Calculations on MoZn$_3$ [Pm$\bar{3}$m] with r2SCAN yield a magnetization M of 0.00 μB/atom.